Within r²SCAN, LiIn₂S₄ (Fd3̄m, #227) is found to have a density of 3.94 g/cm³, an energy above competing phases of 160 meV/atom, a cohesive energy of 3.37 eV/atom and a states at Fermi level of 0.56 per eV per atom.

Cu₂MgO₃ (Pmmn, #59) was studied in r2SCAN+U+rVV10, where its density equals 5.66 g/cm³ and its energy above competing phases equals 17 meV/atom.

Ba₄HgSi (I4, #79) was studied in PBEsol, where its density equals 5.34 g/cm³, its energy above competing phases equals 94 meV/atom and its states at Fermi level equals 0.76 per eV per atom.

Within r²SCAN, α-Rh₂As is found to have a density of 10.11 g/cm³, an energy above competing phases of -120 meV/atom, a cohesive energy of 5.10 eV/atom and a states at Fermi level of 0.34 per eV per atom.

MnTiSiO₅ (P1̄, #2) was studied in r2SCAN+U, where its density equals 3.81 g/cm³.

SrBi₂O₆ (P3̄1m, #162) was studied in r²SCAN, where its density equals 6.92 g/cm³, its energy above competing phases equals 21 meV/atom and its cohesive energy equals 4.09 eV/atom.

Measurements on IrO2 (P42/mnm) find a density of 11.66 g/cm³ (tetragonal) and a cohesive energy of 4.6736 eV per atom (tetragonal, 0 K). IrO2 (P42/mnm) was studied in r²SCAN, where its density equals 11.69 g/cm³, its energy above competing phases equals -247 meV/atom, its cohesive energy equals 5.19 eV/atom and its states at Fermi level equals 0.47 per eV per atom.

Within r2SCAN+rVV10, LiMg₁₁HgAu₅Al₆O₂₄ (P2/m, #10) is found to have a density of 6.81 g/cm³, an energy above competing phases of 40 meV/atom and a cohesive energy of 5.28 eV/atom.

MgGa2SiAs4 (I-4) was studied in r2SCAN+rVV10, where its density equals 4.46 g/cm³, its energy above competing phases equals 38 meV/atom and its cohesive energy equals 3.50 eV/atom.

Within r²SCAN, Pt₂TiO₆ (Pnn2, #34) is found to have a density of 9.24 g/cm³, an energy above competing phases of 12 meV/atom and a cohesive energy of 5.19 eV/atom.

Within LDA, GeRuO₄ (Cmmm, #65) is found to have a density of 6.75 g/cm³, an energy above competing phases of 108 meV/atom and a states at Fermi level of 0.31 per eV per atom.

Measurements on YCu3S3 (trigonal, P-3) find a density of 4.9 g/cm³ (X-ray). YCu3S3 (R-3) was studied in r²SCAN, where its density equals 5.10 g/cm³, its energy above competing phases equals -3 meV/atom and its cohesive energy equals 4.54 eV/atom.

BiInSe (Pnma, #62) was studied in r2SCAN+rVV10, where its density equals 7.27 g/cm³, its energy above competing phases equals -17 meV/atom and its cohesive energy equals 3.08 eV/atom.

Within r2SCAN+U, Mg8Ni3Mn2O13 (Cm) is found to have a density of 4.62 g/cm³ and an energy above competing phases of 20 meV/atom.

Within rev-vdW-DF2, Li₂B (Cmcm, #63) is found to have a density of 0.99 g/cm³, an energy above competing phases of 81 meV/atom and a states at Fermi level of 0.26 per eV per atom.

Within r2SCAN+U, CoVO₄ (Cc, #9) is found to have a density of 5.16 g/cm³.